First-principles data

Crystal, Case, Theory, Remark, Piezoelectric coupling coefficient k_t^2 [%]
wurtzite ZnO with Y on 12.5% of the cation sites and compensating vacancies on 6.25% of the cation sites, "stress-free, one quasi-random Zn39Y6O48 cell", HSE06, not checked against measurements, 10.5